Calculated properties

Calculations on the [Pd(C2O4)2]²⁻ anion in water (square planar, singlet, ligand bound by 4 carboxyl O; ligand, in any protonation state: oxalate) with ωB97M-V/SMD//B3LYP-D4 with 12 explicit outer waters yield a net IAO charge on the outer-sphere waters of -0.47 e. Calculations on interstitial nickel at the basal 90° Shockley partial with an carbon core in SiC (carborundum) (P63mc, No. 186) (4H polytype, Burgers vector 1/3⟨1-100⟩, line along ⟨11-20⟩, glide plane (0001), core structure: glide set, with the single-period reconstruction, one defect per 12.3 Å of line) with HSE06 on r2SCAN geometries (remark: the same calculation in r2SCAN missed its lab check in Si; the clean core has a lower form, which was corrected for) yield a segregation energy to the dislocation for charge state 0, sign chosen so that positive means attraction of 2.00 eV.